bare (111)-oriented aluminum surface, surface Al atom (bonded to 7 Al, and to Cl and W of the adsorbate; 0.3 Å above the adsorbate-free surface's top heavy atom) beside intact adsorbed WCl5, coverage 0.91 × 10¹⁴ cm⁻² by r²SCAN on r²SCAN+rVV10 geometries (remark: may be in another magnetic state) -> net Bader charge of the aluminum atom in the ground state 0.78 e, QTAIM charge of Al in the presence of the core hole, including the hole's charge -0.43 e